First-principles data

[r2SCAN+rVV10] BaGeSb (space group P-6m2): absolute value of eQV_zz/h at the germanium nucleus = 58.2 MHz, highest nuclear quadrupole resonance frequency of germanium = 9.70 MHz, Vzz at the Sb nucleus = -23.4 ×10²¹ V/m², η of the EFG at Sb = 0.00, absolute value of eQV_zz/h at the antimony nucleus = 307 MHz, highest nuclear quadrupole resonance frequency of antimony = 92.1 MHz
[r2SCAN+rVV10] RbK2InSb2 (space group Ibam): absolute value of eQV_zz/h at the potassium nucleus = 3.41 MHz, highest nuclear quadrupole resonance frequency of potassium = 1.75 MHz, Vzz at the In nucleus = -0.81 ×10²¹ V/m², η of the EFG at In = 0.00, absolute value of eQV_zz/h at the indium nucleus = 15.2 MHz, highest nuclear quadrupole resonance frequency of indium = 2.54 MHz
[r2SCAN+U] Na₂Cr(AsO₄)(CO₃) (space group P2₁/m): absolute value of eQV_zz/h at the arsenic nucleus = 18.7 MHz, highest nuclear quadrupole resonance frequency of arsenic = 9.36 MHz
[r2SCAN] LaMnRuAs₂ (space group I-4m2): absolute value of eQV_zz/h at the manganese nucleus = 24.6 MHz, highest nuclear quadrupole resonance frequency of manganese = 7.32 MHz, Vzz at the Ru nucleus = 5.00 ×10²¹ V/m², η of the EFG at Ru = 0.10, absolute value of eQV_zz/h at the ruthenium nucleus = 55.6 MHz, highest nuclear quadrupole resonance frequency of ruthenium = 16.7 MHz
[r2SCAN] KSi2BO6 (space group P212121): absolute value of eQV_zz/h at the boron nucleus = 0.093 MHz, highest nuclear quadrupole resonance frequency of boron = 0.050 MHz
[r2SCAN+rVV10] SrAgBiCl₆ (space group P-31c): absolute value of eQV_zz/h at the chlorine nucleus = 19.9 MHz, highest nuclear quadrupole resonance frequency of chlorine = 10.6 MHz
[r2SCAN] sodium bromate (NaBrO₃) (space group P2₁3): absolute value of eQV_zz/h at the bromine nucleus = 353 MHz, highest nuclear quadrupole resonance frequency of bromine = 176 MHz, Vzz at the O nucleus = 19.0 ×10²¹ V/m², η of the EFG at O = 0.05, absolute value of eQV_zz/h at the oxygen nucleus = 11.8 MHz, highest nuclear quadrupole resonance frequency of oxygen = 3.53 MHz
[r2SCAN] Ba₃Nb₄O₁₂ (space group Im-3m): absolute value of eQV_zz/h at the niobium nucleus = 21.0 MHz, highest nuclear quadrupole resonance frequency of niobium = 3.50 MHz, Vzz at the O nucleus = 1.41 ×10²¹ V/m², η of the EFG at O = 0.79, absolute value of eQV_zz/h at the oxygen nucleus = 0.871 MHz, highest nuclear quadrupole resonance frequency of oxygen = 0.238 MHz